Simulation summary

When the reaction SiI2CH2CHCH2* → SiICH2CHCH2* + I* on Co/Si-terminated CoSi2(110) is calculated with harmonic transition-state theory on optB88-vdW//rev-vdW-DF2 (remark: the same calculation in rev-vdW-DF2 missed its lab check on barriers), the log10 of the forward rate constant in s⁻¹ (200 °C) is 11.9, the log10 of the forward rate constant in s⁻¹ (300 °C) is 12.0 and the log10 of the forward rate constant in s⁻¹ (400 °C) is 12.1.
We ran harmonic transition-state theory on r2SCAN+rVV10//rev-vdW-DF2 on the reaction SiH3CH3* → SiH2CH3* + H* on Ni/Si-terminated NiSi(010) (axes b < a < c) (remark: the same calculation in rev-vdW-DF2 missed its lab check on barriers; the barrier may be too low, as DFT didn't follow the whole path) and found that its log10 of the forward rate constant in s⁻¹ (200 °C) is 11.6, its log10 of the forward rate constant in s⁻¹ (300 °C) is 11.9, its log10 of the forward rate constant in s⁻¹ (400 °C) is 12.1 and its log10 of the reaction probability per collision from the gas (300 °C) is 0.0.
We ran harmonic transition-state theory on RPBE//rev-vdW-DF2 on the loss of one H atom from adsorbed CH3CH(CH3)OH to the Rh(111) surface, leaving CH3CH(CH3)O* and H*, at a chlorine precoverage of 6.0 atoms per nm² (slab cell with a surface area of 1.01 nm²) (remark: may be too fast, as any rise to the separated fragments isn't counted; the reactant is unbound in this method, so this means little) and found that its log10 of the forward rate constant in s⁻¹ (200 °C) is 0.8, its log10 of the forward rate constant in s⁻¹ (300 °C) is 2.9 and its log10 of the forward rate constant in s⁻¹ (400 °C) is 4.3.
When the H-transfer step from adsorbed CH3CH2CHC to the Pt(111) surface, CH3CH2CHC* → CH3CHCHC* + H* is calculated with harmonic transition-state theory on RPBE//rev-vdW-DF2, the log10 of the forward rate constant in s⁻¹ (200 °C) is 5.8, the log10 of the forward rate constant in s⁻¹ (300 °C) is 7.2, the log10 of the forward rate constant in s⁻¹ (400 °C) is 8.1 and the log10 of the backward rate constant in s⁻¹ (300 °C, per site at unit coverages) is 9.4.
We ran harmonic transition-state theory on RPBE//rev-vdW-DF2 on the reaction CH3CHCH2* → CH3CHCH* + H* on Al-terminated Ni2Al3(10-11) and found that its log10 of the forward rate constant in s⁻¹ (200 °C) is 0.9, its log10 of the forward rate constant in s⁻¹ (300 °C) is 3.1, its log10 of the forward rate constant in s⁻¹ (400 °C) is 4.7, its log10 of the backward rate constant in s⁻¹ (300 °C, per site at unit coverages) is 7.0 and its log10 of the reaction probability per collision from the gas (300 °C) is -6.4.
When the reaction Co(acac)2* → Co(acac)* + acac* on Co/Si-terminated CoSi(100) precovered with 10.2 H per nm² (1.56 nm² cell, acac: acetylacetonate) is calculated with harmonic transition-state theory on RPBE//rev-vdW-DF2 (remark: DFT didn't follow the whole path; may be too fast, as any rise to the separated fragments isn't counted; the reactant is unbound in this method, so this means little), the log10 of the forward rate constant in s⁻¹ (200 °C) is 1.5, the log10 of the forward rate constant in s⁻¹ (300 °C) is 3.8 and the log10 of the forward rate constant in s⁻¹ (400 °C) is 5.4.
When the reaction Ni(CH2CHCH2)(Cp)* → Ni(Cp)* + CH2CHCH2* on Ni-terminated δ-Ni2Si(100) (axes b < a < c) precovered with 2.9 N(CH3)2 per nm² (slab cell with a surface area of 1.05 nm²) is calculated with harmonic transition-state theory on optB88-vdW//rev-vdW-DF2 (remark: the same calculation in rev-vdW-DF2 missed its lab check on clean surfaces' barriers; the layer rearranges into a higher form than its reference, and a lower one may exist; an adsorbate's ring lies on the surface, and has nearly left its metal; the surface itself rearranges; may be too fast, as any rise to the separated fragments isn't counted), the log10 of the forward rate constant in s⁻¹ (200 °C) is 7.7, the log10 of the forward rate constant in s⁻¹ (300 °C) is 8.8 and the log10 of the forward rate constant in s⁻¹ (400 °C) is 9.5.
When the reaction Al(CH3CH(CH2)CH3)Cl2* → Al(CH3CH(CH2)CH3)Cl* + Cl* on Al/Ru-terminated RuAl(110) is calculated with harmonic transition-state theory on rev-vdW-DF2 (remark: this method missed its lab check on barriers), the log10 of the forward rate constant in s⁻¹ (200 °C) is 10.5, the log10 of the forward rate constant in s⁻¹ (300 °C) is 10.9, the log10 of the forward rate constant in s⁻¹ (400 °C) is 11.2, the log10 of the backward rate constant in s⁻¹ (300 °C, per site at unit coverages) is 11.4 and the log10 of the reaction probability per collision from the gas (300 °C) is 0.0.
When the reaction Al(Me-amd)I* → Al(Me-amd)* + I* on Al-terminated NiAl(100) (Me-amd: N,N'-dimethylacetamidinate) is calculated with harmonic transition-state theory on r2SCAN+rVV10//rev-vdW-DF2 (remark: the same calculation in rev-vdW-DF2 missed its lab check on barriers), the log10 of the forward rate constant in s⁻¹ (200 °C) is 7.3, the log10 of the forward rate constant in s⁻¹ (300 °C) is 8.2, the log10 of the forward rate constant in s⁻¹ (400 °C) is 8.9 and the log10 of the backward rate constant in s⁻¹ (300 °C, per site at unit coverages) is 6.0.
When the reaction Ru(C2H5)(Cp)* → Ru(C2H5)* + (Cp)* on Ru(10-15) is calculated with harmonic transition-state theory on RPBE//rev-vdW-DF2 (remark: an adsorbate's ring lies on the surface, and has nearly left its metal), the log10 of the forward rate constant in s⁻¹ (200 °C) is 11.3, the log10 of the forward rate constant in s⁻¹ (300 °C) is 11.6 and the log10 of the forward rate constant in s⁻¹ (400 °C) is 11.9.
We ran harmonic transition-state theory on optB88-vdW//rev-vdW-DF2 on the dissociation of adsorbed AlCl3 into adsorbed AlCl2 and Cl on PF3-precovered Al/Rh-terminated RhAl(110) (3.0 PF3/nm²) (slab cell with a surface area of 1.01 nm²) (remark: the same calculation in rev-vdW-DF2 missed its lab check on clean surfaces' barriers; the layer rearranges into a higher form than its reference, and a lower one may exist; no saddle was found on the path; may be too fast, as any rise to the separated fragments isn't counted) and found that its log10 of the forward rate constant in s⁻¹ (200 °C) is 10.6, its log10 of the forward rate constant in s⁻¹ (300 °C) is 11.1, its log10 of the forward rate constant in s⁻¹ (400 °C) is 11.5 and its log10 of the reaction probability per collision from the gas (300 °C, if the layer doesn't block it) is 0.0.
When breakdown of Co(CO)2 already adsorbed on Al/Co-terminated CoAl(110) into Co(CO)* and CO* is calculated with harmonic transition-state theory on optB88-vdW//rev-vdW-DF2 (remark: the same calculation in rev-vdW-DF2 missed its lab check on barriers; a ligand is bound by another atom than usual), the log10 of the forward rate constant in s⁻¹ (200 °C) is 7.2, the log10 of the forward rate constant in s⁻¹ (300 °C) is 8.2 and the log10 of the forward rate constant in s⁻¹ (400 °C) is 8.9.
We ran harmonic transition-state theory on optB88-vdW//rev-vdW-DF2 on the surface reaction SiI2N(CH3)2(ads) → SiIN(CH3)2(ads) + I(ads) on ScSi(010) with mixed Sc/Si termination (c < a < b) (remark: the same calculation in rev-vdW-DF2 missed its lab check on barriers; the saddle is mainly another motion than the bond's breaking; a reactant or product has no intact minimum) and found that its log10 of the forward rate constant in s⁻¹ (200 °C) is 11.6, its log10 of the forward rate constant in s⁻¹ (300 °C) is 11.7 and its log10 of the forward rate constant in s⁻¹ (400 °C) is 11.8.
When the elementary step MoBr2* + H* → MoBr* + HBr* on hexagonal MoSi2(10-11) with Si termination is calculated with harmonic transition-state theory on rev-vdW-DF2 (remark: this method missed its lab check on barriers), the log10 of the forward rate constant in s⁻¹ (200 °C, per site at unit coverages) is -0.3, the log10 of the forward rate constant in s⁻¹ (300 °C, per site at unit coverages) is 2.1, the log10 of the forward rate constant in s⁻¹ (400 °C, per site at unit coverages) is 3.8 and the log10 of the backward rate constant in s⁻¹ (300 °C, per site at unit coverages) is 11.9.
When the reaction HI* + O* → OH* + I* on Si/Ti-terminated Ti5Si3(0001) is calculated with harmonic transition-state theory on RPBE//rev-vdW-DF2 (remark: the program warned about an electronic state; an adsorbed atom has sunk below the surface; the barrier may be far too high, as the path may not begin at the reactant's lowest pose), the log10 of the forward rate constant in s⁻¹ (200 °C, per site at unit coverages) is 10.0, the log10 of the forward rate constant in s⁻¹ (300 °C, per site at unit coverages) is 10.6 and the log10 of the forward rate constant in s⁻¹ (400 °C, per site at unit coverages) is 10.9.
We ran harmonic transition-state theory on RPBE//rev-vdW-DF2 on the reaction SiH3N(CH3)2* → N(CH3)2* + SiH3* on Si-terminated C54-TiSi2(111) precovered with 13.2 F per nm² (1.36 nm² cell) (remark: the surface itself rearranges; the layer rearranges into a lower form than its reference; it may split as it lands; the layer has a lower arrangement that the search missed; the barrier may be too high, as the path starts above the reactants' lowest state; counts from the reactant's rearranged layer; the top may be too high, as its layer is in a higher form than the reactant's; the search may have missed a lower arrangement of the layer; may include a further rebuilding of the surface; the layer is metastable; may be too fast, as any rise to the separated fragments isn't counted) and found that its log10 of the forward rate constant in s⁻¹ (200 °C) is -10.3, its log10 of the forward rate constant in s⁻¹ (300 °C) is -6.3 and its log10 of the forward rate constant in s⁻¹ (400 °C) is -3.5.
When H transfer to the surface, BH2OC(CH3)(CHC(CH3)(O))* → BHOC(CH3)(CHC(CH3)(O))* + H*, on Ir(211) is calculated with harmonic transition-state theory on r2SCAN+rVV10//rev-vdW-DF2 (remark: the same calculation in rev-vdW-DF2 missed its lab check on barriers; a bond is so stretched that an adsorbate may be little more than its pieces; a lower, chelated state may have been missed; the path may not begin at the reactant's pose; no saddle, as the path falls straight to the products), the log10 of the forward rate constant in s⁻¹ (200 °C) is 11.0, the log10 of the forward rate constant in s⁻¹ (300 °C) is 11.3 and the log10 of the forward rate constant in s⁻¹ (400 °C) is 11.5.
When the reaction Al(N(CH3)2)2(dmap)* → Al(N(CH3)2)2* + dmap* on Al/Cu-terminated η2-CuAl(001) (axes b < c < a) (dmap: 1-dimethylamino-2-propoxide) is calculated with harmonic transition-state theory on RPBE//rev-vdW-DF2 (remark: the barrier may be too low, as DFT didn't follow the whole path), the log10 of the forward rate constant in s⁻¹ (200 °C) is 9.3, the log10 of the forward rate constant in s⁻¹ (300 °C) is 10.2, the log10 of the forward rate constant in s⁻¹ (400 °C) is 10.9, the log10 of the backward rate constant in s⁻¹ (300 °C, per site at unit coverages) is 7.0 and the log10 of the reaction probability per collision from the gas (300 °C) is -4.7.
We ran harmonic transition-state theory on RPBE//rev-vdW-DF2 on the reaction MoF6* → MoF5* + F* on Mo(321) precovered with 10.8 O per nm² (1.11 nm² cell) (remark: the layer rearranges into a higher form than its reference, and a lower one may exist; it may split as it lands; may be too fast, as any rise to the separated fragments isn't counted; further bonds break past the saddle) and found that its log10 of the forward rate constant in s⁻¹ (200 °C) is 9.1, its log10 of the forward rate constant in s⁻¹ (300 °C) is 9.6 and its log10 of the forward rate constant in s⁻¹ (400 °C) is 10.0.
When the reaction Hf(CH3O)(MeCp)2(CH3)(NH3)* → Hf(CH3O)(MeCp)2(NH3)* + CH3* on Hf/N-terminated HfN(100) is calculated with harmonic transition-state theory on optB88-vdW//rev-vdW-DF2 (remark: the same calculation in rev-vdW-DF2 missed its lab check on barriers), the log10 of the forward rate constant in s⁻¹ (200 °C) is -0.7, the log10 of the forward rate constant in s⁻¹ (300 °C) is 1.7, the log10 of the forward rate constant in s⁻¹ (400 °C) is 3.3 and the log10 of the backward rate constant in s⁻¹ (300 °C, per site at unit coverages) is 4.6.
We ran harmonic transition-state theory on optB88-vdW//rev-vdW-DF2 on the reaction Al(CH3)3I* → Al(CH3)3* + I* on Al/Cu-terminated θ-CuAl2(101) (remark: the same calculation in rev-vdW-DF2 missed its lab check on barriers; only an estimate, as no saddle converged) and found that its log10 of the forward rate constant in s⁻¹ (200 °C) is 12.0, its log10 of the forward rate constant in s⁻¹ (300 °C) is 12.1, its log10 of the forward rate constant in s⁻¹ (400 °C) is 12.2 and its log10 of the backward rate constant in s⁻¹ (300 °C, per site at unit coverages) is 9.7.
When the reaction TaCp2N* → TaCpN* + (Cp)* on N-terminated ε-TaN(10-11) is calculated with harmonic transition-state theory on r2SCAN+rVV10//rev-vdW-DF2 (remark: the same calculation in rev-vdW-DF2 missed its lab check on barriers; an adsorbate's ring lies on the surface, and has nearly left its metal), the log10 of the forward rate constant in s⁻¹ (200 °C) is 10.2, the log10 of the forward rate constant in s⁻¹ (300 °C) is 10.7 and the log10 of the forward rate constant in s⁻¹ (400 °C) is 11.1.
We ran harmonic transition-state theory on optB88-vdW//rev-vdW-DF2 on the reaction Ti(NH2)Cp2* → Ti(NH2)(Cp)* + (Cp)* on N/Ti-terminated TiN(100) (remark: the same calculation in rev-vdW-DF2 missed its lab check on barriers) and found that its log10 of the forward rate constant in s⁻¹ (200 °C) is 11.7, its log10 of the forward rate constant in s⁻¹ (300 °C) is 12.0, its log10 of the forward rate constant in s⁻¹ (400 °C) is 12.2 and its log10 of the backward rate constant in s⁻¹ (300 °C, per site at unit coverages) is 10.4.
When the reaction Pt(CH3)3(Cp)* → Pt(CH3)3* + (Cp)* on Si-terminated PtSi(011) (axes b < a < c) precovered with 2.5 H per nm² (1.58 nm² cell) is calculated with harmonic transition-state theory on optB88-vdW//rev-vdW-DF2 (remark: the same calculation in rev-vdW-DF2 missed its lab check on clean surfaces' barriers; the path may rise further; only an estimate, as no saddle converged; may be too fast, as any rise to the separated fragments isn't counted), the log10 of the forward rate constant in s⁻¹ (200 °C) is 10.2, the log10 of the forward rate constant in s⁻¹ (300 °C) is 10.6 and the log10 of the forward rate constant in s⁻¹ (400 °C) is 10.9.
When the reaction CoI* → Co* + I* on Co(0001) is calculated with harmonic transition-state theory on rev-vdW-DF2 (remark: this method missed its lab check on barriers), the log10 of the forward rate constant in s⁻¹ (200 °C) is 11.5, the log10 of the forward rate constant in s⁻¹ (300 °C) is 11.6, the log10 of the forward rate constant in s⁻¹ (400 °C) is 11.7 and the log10 of the backward rate constant in s⁻¹ (300 °C, per site at unit coverages) is 10.7.
We ran harmonic transition-state theory on r2SCAN+rVV10//rev-vdW-DF2 on the reaction AlI* → Al* + I* on Al-terminated D023-ZrAl3(110) (remark: the same calculation in rev-vdW-DF2 missed its lab check on barriers) and found that its log10 of the forward rate constant in s⁻¹ (200 °C) is 9.3, its log10 of the forward rate constant in s⁻¹ (300 °C) is 9.9, its log10 of the forward rate constant in s⁻¹ (400 °C) is 10.3, its log10 of the backward rate constant in s⁻¹ (300 °C, per site at unit coverages) is 6.3 and its log10 of the reaction probability per collision from the gas (300 °C) is 0.0.
We ran harmonic transition-state theory on RPBE//rev-vdW-DF2 on surface reaction W(CH3)6* → W(CH3)5* + CH3* over Si-terminated tetragonal WSi2(112) pre-covered by 7.2 H atoms per square nanometre (slab cell with a surface area of 1.24 nm²) (remark: may be too fast, as any rise to the separated fragments isn't counted; the reactant is unbound in this method, so this means little) and found that its log10 of the forward rate constant in s⁻¹ (200 °C) is 7.6, its log10 of the forward rate constant in s⁻¹ (300 °C) is 8.6 and its log10 of the forward rate constant in s⁻¹ (400 °C) is 9.3.
We ran harmonic transition-state theory on rev-vdW-DF2 on SiCl2OH* → SiClOH* + Cl* on the Si-terminated Mo5Si3(110) surface (remark: this method missed its lab check on barriers) and found that its log10 of the forward rate constant in s⁻¹ (200 °C) is 7.7, its log10 of the forward rate constant in s⁻¹ (300 °C) is 8.7, its log10 of the forward rate constant in s⁻¹ (400 °C) is 9.4 and its log10 of the backward rate constant in s⁻¹ (300 °C, per site at unit coverages) is 3.9.
When the reaction MoBr3* → MoBr2* + Br* on Si-terminated Mo3Si(110) precovered with 17.7 Si per nm² (1.35 nm² cell) is calculated with harmonic transition-state theory on RPBE//rev-vdW-DF2 (remark: the surface itself rearranges; an adsorbed state may be short-lived; the search may have missed a lower arrangement of the layer), the log10 of the forward rate constant in s⁻¹ (200 °C) is 12.1, the log10 of the forward rate constant in s⁻¹ (300 °C) is 12.1 and the log10 of the forward rate constant in s⁻¹ (400 °C) is 12.1.
We ran harmonic transition-state theory on rev-vdW-DF2 on TaI2* → TaI* + I* on C-precovered, Al-terminated Al3Ta(110) (9.3 C/nm²) (slab cell with a surface area of 1.4 nm²) (remark: this method missed its lab check on clean surfaces' barriers; the surface itself rearranges; the layer rearranges into a lower form than its reference; a pose with a barely broken bond is lower; an adsorbed state may be short-lived; the layer has a lower arrangement that the search missed; counts from the reactant's rearranged layer; the top may be too high, as its layer is in a higher form than the reactant's; the search may have missed a lower arrangement of the layer; may include a further rebuilding of the surface) and found that its log10 of the forward rate constant in s⁻¹ (200 °C) is 5.6, its log10 of the forward rate constant in s⁻¹ (300 °C) is 6.8 and its log10 of the forward rate constant in s⁻¹ (400 °C) is 7.6.
When the reaction HfF4* + SiI3* → HfF3* + SiFI3* on Si-terminated HfSi(210) (axes b < c < a) is calculated with harmonic transition-state theory on r2SCAN+rVV10//rev-vdW-DF2 (remark: the same calculation in rev-vdW-DF2 missed its lab check on barriers; an adsorbate has partly split; close to its periodic image, so may depend on the cell's size; a much lower path may exist; only an estimate, as no saddle converged; further bonds break past the saddle), the log10 of the forward rate constant in s⁻¹ (200 °C, per site at unit coverages) is -14.0, the log10 of the forward rate constant in s⁻¹ (300 °C, per site at unit coverages) is -9.3, the log10 of the forward rate constant in s⁻¹ (400 °C, per site at unit coverages) is -6.0 and the log10 of the backward rate constant in s⁻¹ (300 °C, per site at unit coverages) is -0.7.
When SiH4* → SiH3* + H* on Cl-precovered, Si-terminated NiSi2(111) (7.8 Cl/nm²) (slab cell with a surface area of 1.15 nm²) is calculated with harmonic transition-state theory on r2SCAN+rVV10//rev-vdW-DF2 (remark: the same calculation in rev-vdW-DF2 missed its lab check on clean surfaces' barriers; the surface itself rearranges; the layer rearranges into a higher form than its reference, and a lower one may exist), the log10 of the forward rate constant in s⁻¹ (200 °C) is -8.4, the log10 of the forward rate constant in s⁻¹ (300 °C) is -5.0, the log10 of the forward rate constant in s⁻¹ (400 °C) is -2.7, the log10 of the backward rate constant in s⁻¹ (300 °C, per site at unit coverages) is 6.4 and the log10 of the reaction probability per collision from the gas (300 °C, if the layer doesn't block it) is -17.2.